DFT (r2SCAN) predicts that YNi2 in P6/mmm has a formation energy per atom of -0.34 eV atom⁻¹.
r²SCAN+rVV10 gives La<sub>4</sub>AsP<sub>3</sub> in Pm-3m a formation energy per atom of -1.82 eV atom⁻¹.